Formula	Space group	Method	Remark	Result
hexagonal AlAgY	P-62m	DFT-r2SCAN	metallic, and in good metals electrons carry most of the heat	electronic heat conductivity λe at 300 K by the Wiedemann–Franz–Lorenz law 22 W/m·K; Pugh ratio (K/G) 2.19; compressional wave velocity 4.80 km s⁻¹; transverse elastic wave velocity vt 2.56 km s⁻¹; average sound velocity 2.86 km s⁻¹; Debye characteristic temperature 307 K; minimum lattice thermal conductivity κ_min 0.72 W/m·K
tetragonal Ga2Mn6N	P4/mmm	DFT-r2SCAN	-	reflectance (λ = 450 nm) 42 %; reflectance (λ = 550 nm) 44 %; reflectance (λ = 633 nm) 50 %; reflectance (λ = 650 nm) 51 %